Computed values

Q: What does r2SCAN give for CeNbC2 in Pnma?
A: The net moment is 0.0 μB/atom.

Q: What does r2SCAN give for GaZr2AsSeS in P-4m2?
A: The net moment is 0.0 μB/atom.

Q: What does r2SCAN+U give for Mo3Rh2O12 in R-3?
A: The net moment is 0.0 μB/atom.

Task: estimate the r2SCAN+rVV10 result for Ru2Ca2SrO7 in Cmc2_1 (remark: the magnetic order is undecided).
Answer: net moment 0.3 μB/atom

Q: What does r2SCAN give for Al2HgS4 in Fd-3m?
A: The net moment is 0.0 μB/atom.

Task: estimate the r2SCAN+rVV10 result for Ta4Ba4Cs5O16 in Cmmm.
Answer: net moment 0.0 μB/atom

Task: estimate the r2SCAN+U result for TiFe2Sr3O8 in P4/mmm.
Answer: net moment 0.0 μB/atom

Q: What does r2SCAN give for Si4O7S2 in C2?
A: The net moment is 0.0 μB/atom.

Task: estimate the r2SCAN result for KSi3As2P in Pbam.
Answer: net moment 0.0 μB/atom

Task: estimate the r2SCAN+U result for FeMg4O5 in Cm.
Answer: net moment 0.3 μB/atom

Task: estimate the r2SCAN result for ReMo2Ca2TlO12 in I4_1/a.
Answer: net moment 0.0 μB/atom

Q: What does r2SCAN give for Sr8GeSi7P16 in I-4?
A: The net moment is 0.0 μB/atom.

Q: What does r2SCAN give for Sn12Fe12Mg in P6/mmm (remark: the magnetic order is undecided)?
A: The net moment is 1.2 μB/atom.

Task: estimate the HSE06 result for PbCu4Au3O12 in Im-3.
Answer: net moment 0.1 μB/atom

Task: estimate the r2SCAN result for Ba2IF3 in P4/nmm.
Answer: net moment 0.0 μB/atom

Q: What does r2SCAN give for SnHfCa3O7 in Pmc2_1?
A: The net moment is 0.0 μB/atom.

Q: What does r2SCAN give for PbCuPd5Mn3 in C2/m?
A: The net moment is 0.0 μB/atom.

Task: estimate the r2SCAN+U+rVV10 result for V2NiO6 in C2/c.
Answer: net moment 0.0 μB/atom

Task: estimate the r2SCAN result for ZnCu4AgO8 in Cm (remark: the magnetic order is undecided).
Answer: net moment 0.5 μB/atom

Task: estimate the r2SCAN result for Co12Zn3InN3 in Amm2.
Answer: net moment 0.8 μB/atom

Task: estimate the r2SCAN result for SnPtBa in P2_13.
Answer: net moment 0.0 μB/atom

Q: What does r2SCAN give for Rh3FeBaAs3 in Cmme?
A: The net moment is 0.0 μB/atom.

Task: estimate the HSE06 result for Zr2La2O7 pyrochlore.
Answer: net moment 0.0 μB/atom

Task: estimate the r2SCAN result for ZrNi2Sb in Pmma (remark: the magnetic order is undecided).
Answer: net moment 0.1 μB/atom

Task: estimate the r2SCAN result for AlCuLiBS4 in Pc.
Answer: net moment 0.0 μB/atom

Task: estimate the HSEsol result for NbAlN2 in P6_3/mmc.
Answer: net moment 0.0 μB/atom

Task: estimate the r2SCAN result for ThPbI6 in P-31c.
Answer: net moment 0.0 μB/atom

Q: What does r2SCAN give for Au13Ga2 in P31m?
A: The net moment is 0.0 μB/atom.

Q: What does r2SCAN give for Ga7GeTcSi7O28 in P1 (remark: the magnetic order is undecided)?
A: The net moment is 0.1 μB/atom.

Q: What does r2SCAN give for Cs2Rb3Sr2Ta2O8F3 in P-1?
A: The net moment is 0.0 μB/atom.

Task: estimate the r2SCAN result for AlFeMnW in F-43m.
Answer: net moment 0.0 μB/atom

Task: estimate the r2SCAN result for Li7Nb9O18 in P63/mmc.
Answer: net moment 0.0 μB/atom